First-principles data

- InGaZnO4 (space group P2/m), Sn on Ga's site next to a vacancy of Zn, Ga and Zn ordered in rows, charge 0, spin 1/2, about C1 symmetry, nucleus: Sn with 5 O at 1.95 to 2.05 Å, part of the defect, 4.84 Å from the atom with the most spin: HSE (remark: this charge is never the stable one; the isotropic part lacks core polarization) smallest-magnitude principal value of the ¹¹⁹Sn hyperfine tensor 4.51 MHz, ¹¹⁹Sn hyperfine A-tensor eigenvalue with the second-largest absolute value 5.33 MHz, largest-magnitude principal value of the ¹¹⁹Sn hyperfine tensor 5.42 MHz
- F absorbed interstitially just under the (0001) surface of Ru, adsorbate density 10.5 F nm⁻² (6/cell), lowest-energy position of the weakest-bound atom for depths from 2.15 to 4.3 Å, remaining adsorbates on the surface: r²SCAN+rVV10 on rescaled rev-vdW-DF2 geometries (remark: the same calculation in rev-vdW-DF2 missed its lab check on pure metals) relative energy (on-surface fluorine taken as zero) 5.79 eV
- ZrO2(-111) (monoclinic, hydroxylated, bridging OH at 4.5 nm⁻²), O atom (in C7H12NOZr; bonded to H and Zr, and to Zr of the surface) of the adsorbed product of the step O-Zr(C5H5)(NMe2)2* + H2O → O-Zr(C5H5)(NMe2)(OH)* + HNMe2 (earlier: ZrCp(NMe2)3 binds at O-H and loses NMe2 as HNMe2), θ = 0.75 nm⁻²: r²SCAN on r²SCAN+rVV10 geometries (remark: the product may have lower forms) Bader effective charge of oxygen in the ground state -1.32 e, net Bader charge of the core-ionized oxygen atom, core-hole charge included -0.83 e, extra electrons in the adsorbate's Bader volumes with the core hole relative to the ground state (overestimate of charge transfer) 0.22
- bare alpha-Al2O3 (0001), reacted Cl2 (split into Cl (on O) and Cl (on Al)), θ = 0.73 nm⁻²: r²SCAN on r²SCAN+rVV10 geometries (remark: other products may be lower) adsorption-induced vacuum level shift ΔE_vac (relative to the surface without adsorbate) 0.94 eV
- C (space group Fd-3m), Se on C's site: r²SCAN unpaired electron count at charge +2 0.0, unpaired electron count at charge +1 1, unpaired electron count at charge 0 0.0, unpaired electron count at charge -1 1, Se local moment for q = +1 (PAW sphere) 0.20 μB, Se local moment for q = -1 (PAW sphere) 0.20 μB
- RuO4 adsorbate on the (0001) surface of α-quartz SiO2 with a geminal silanol coverage of 9.7 per nm², undissociated, 0.70 molecules/nm²: RPBE-D3//r²SCAN+rVV10 (remark: the same calculation in r2SCAN+rVV10 missed its lab check) adsorption energy, negative when adsorption is favourable -0.34 eV
- a free-standing (111) film of 5 cation layers cut from cubic (Fm-3m) HfO2, at -3% biaxial strain, bare, held to its symmetry: r²SCAN+rVV10 (remark: not checked against measurements; keeps its phase only while its symmetry is held) interlayer separation Δz between cation planes 1 and 2 (plane 1 at the surface, two-face average) 2.981 Å, interlayer separation Δz between cation planes 2 and 3 (plane 1 at the surface, two-face average) 3.029 Å
- free-standing (-101) slab of monoclinic (P21/c) Hf0.5Zr0.5O2 with 7 cation layers, Hf/Zr/Hf/Zr plane sequence, bare faces: r²SCAN+rVV10 (remark: not checked against measurements) average net cation charge from Bader analysis in cation layer 1 from the surface, mean of both surfaces 2.58 e, average net cation charge from Bader analysis in cation layer 2 from the surface, mean of both surfaces 2.65 e, average net cation charge from Bader analysis in cation layer 3 from the surface, mean of both surfaces 2.66 e, average net cation charge from Bader analysis in cation layer 4 from the surface, mean of both surfaces 2.67 e
- gas-phase reaction V(NtBu)H3 → V(NtBu)H2 + H: r²SCAN-D4//PBE0-D3(BJ) (remark: not checked against measurements) bond dissociation enthalpy at 298 K 238.7 kJ mol⁻¹
- BaPd2Bi2 (space group P2_1/m), at the r2SCAN equilibrium geometry, lattice constants ordered b < a < c: r²SCAN+SOC (remark: without dispersion, so weakly bound layers or chains may lie too far apart) ρ·λ (constant-MFP model, with ρ taken as 3/Tr σ) 23.8 ×10⁻¹⁶ Ω m²
- Si, Si_i center, most favourable atomic arrangement for each defect charge: HSE ΔE^f (q = -1, EF = Ev, hydrostatic, ΔV/V0 = -1.5%) 99 meV, ΔE^f (q = -1, EF = Ev, hydrostatic, ΔV/V0 = +1.5%) -99 meV, E_form(ε = -1%) − E_form(ε = 0), uniaxial σ ∥ [110], q = -1, EF = EV, lowest-energy orientation -110 meV
- carbon at the coincidence-lattice interface of iridium (111) with the titanium-terminated (111) face of TiN, 1 solute per 1.02 nm², 16:13 surface unit cell match, twist angle 13.9°, TiN strain 0.8% and 0.8%: r²SCAN (remark: this method missed its lab check; an idealized interface, with no sites tried inside the TiN; the conductor would break within itself first) Rice-Wang change in work of separation per solute atom, solute on the TiN fracture surface (negative if embrittling) -0.43 eV, areal change in work of separation caused by the solute (negative if embrittling), solute on the TiN fracture surface -0.07 J/m2
- Al(N(CH3)2)3 adsorbed on Al-terminated γ-TiAl(110): r²SCAN+rVV10//rev-vdW-DF2 (remark: the same calculation in rev-vdW-DF2 missed its lab check; the slab's lower magnetic state isn't used) surface binding energy of the adsorbate, Eb (negative if bound) -2.90 eV, E_f (vs. Al(s), CH4(g), NH3(g), H2(g)) 2.82 eV
- bare InP(110) surface, reaction Be (adatom) + In (top layer) → Be (top layer) + In (adatom) (an adatom's exchange into the top layer), 1.47 nm² slab cell: transition-state theory on rev-vdW-DF2//r²SCAN+rVV10 (remark: not checked against measurements) log10(k/s⁻¹) at 400 °C 10.7, log10(k/s⁻¹) at 550 °C 11.1, log10(k/s⁻¹) at 700 °C 11.4
- transition state for the gas-phase ligand-exchange reaction GaF3 + Si2H6 → GaHF2 + SiH3SiH2F, reaction path with 2S+1 = 1: ωB97X-D3(BJ) forming Si–F bond length 1.96 Å, Mayer bond order of the incipient Si···F bond 0.47
- a-Si3N4 slab terminated by NH2 (4.3 nm⁻²) and NH (4.3 nm⁻²), reaction N-H* + HfCl4 → N-HfCl3* + HCl at a full inhibitor layer of butanoic acid (bound by nPrCOOH + NH2* → C4H7O2* + NH3; 4.3 per nm²), less one molecule per cell,, lateral cell area 1.16 nm², under 10 Pa of gas: transition-state theory on ωB97M-V//r²SCAN+rVV10 (remark: not checked against measurements; its edge-sharing tetrahedra may be unusually reactive; one patch of a glass that a learned potential made; the slab has a lower form; with estimated vibrations) log10 of net reaction events per site per second at 150 °C, disregarding competing reactions -8.2, log10 of net reaction events per site per second at 250 °C, disregarding competing reactions -4.1, log10 of net reaction events per site per second at 350 °C, disregarding competing reactions -1.7